Within N12, SrZnInGa2 (Imm2) is found to have a volume of 21.7 Å³ per atom.
Within PBEsol, Cr1 Mo2 Na3 O6 (C2/m, #12) (remark: not the ground state) is found to have a volume of 10.2 Å³ per atom.
Ag1 Be1 O4 V1 (I-4, #82) was studied in r2SCAN, where its volume equals 12.9 Å³ per atom.
Within PBEsol, Fe3 Hf2 Pb3 Ru3 Ti1 (Imm2, #44) is found to have a volume of 15.6 Å³ per atom.
N3 Ti2 Y1 (I4/mmm, #139) was studied in rev-vdW-DF2, where its volume equals 11.2 Å³ per atom.
Al2 Bi1 O6 Sc1 (R3, #146) was studied in PET-OMAD-S (machine-learned potential), where its volume equals 10.4 Å³ per atom.
Within PET-MAD-S 1.6 (machine-learned potential), Ag1 F2 Li1 (P63/mmc, #194) is found to have a volume of 11.0 Å³ per atom.
Within r2SCAN+D3(BJ)-ATM, Ca2Pd2Li (Immm) is found to have a volume of 21.1 Å³ per atom.
Within PET-MAD-S 1.6 (machine-learned potential), Au1 Cl1 Rb2 (Cmcm, #63) is found to have a volume of 36.6 Å³ per atom.
Cd1 Hg2 Te3 (Imm2, #44) was studied in PET-OMAD-S (machine-learned potential), where its volume equals 34.5 Å³ per atom.
Within PET-OMat-S (machine-learned potential), Au1 Ca1 Cu1 La1 (P3m1, #156) is found to have a volume of 27.0 Å³ per atom.
Ag1 In1 Sr1 (Imm2, #44) was studied in HSE12s, where its volume equals 28.3 Å³ per atom.